Calculated properties

[DFT (PBEsol)] monoclinic BaAu₂Bi₂ (P2₁/m, #11) (remark: without LO-TO splitting): highest zone-center phonon frequency = 125 cm-1